Calculated properties

r²SCAN gives K4Au2PBi [Amm2] (+1% uniaxial strain along [100]) a V/N of 32.3 Å³/atom.
rev-vdW-DF2 gives Zr3TiS8 (zirconium titanium sulfide) [R-3m] (at 1 GPa) (remark: doubtful: the gap is so narrow that the bands may be inverted) an electron effective mass m* of 0.45 m0.
rVV10 predicts that C7H4BrNS [P21] (at 1.5 GPa) has a V/N of 11.3 Å³/atom.
vdW-DF-C09 gives WTiSn2Se8 (tungsten titanium tin selenide) [C2/m] (remark: doubtful: the average over energy may be far from the value at the Fermi level itself, and can even change the other way) a density of states within about 0.4 eV of the Fermi energy of 0.510 states/eV per atom.